crystal	space group	case	functional	remark	result
Nb2Pd3Ag	No. 99	-	SevenNet-0 (machine-learned potential)	without LO-TO splitting	highest-frequency Γ mode without LO–TO splitting 192 cm⁻¹
OsS2I12	No. 12	-	vdW-DF-C09	doubtful: it includes the strain energy of another functional's geometry	formation energy -0.61 eV per atom
Ta2Nb2CN3	Cm	-	HSE	-	theoretical band gap E_g 0.00 eV
rhombohedral BN	-	applied [1-100]–[11-20] shear of +4.5%	rVV10	-	ΔE vs. the undeformed cell 19.49 meV atom⁻¹; shear stress 15.38 GPa
HfZrIr2Co2In2	No. 115	-	GGA-PBEsol	-	formation energy -0.48 eV per atom
TaVIr2	I4/mmm	-	r²SCAN	doubtful	relative energy taking the P4/mmm atomic ordering with 0% unlike-species pairs as zero 3.788 meV atom⁻¹
Mn2N	No. 162	120° magnetically ordered state	HSE	-	net spin moment 0.00 μB/atom
RbCrSnSe4	No. 1	ordered, space group P1, 56% unlike pairs	r²SCAN	-	mass density 4.587 g/cm^3; average nearest-neighbour interatomic distance 2.712 angstrom; a-axis length 7.622 angstrom; cell parameter along the b axis 9.359 angstrom; cell parameter along the c axis 10.05 angstrom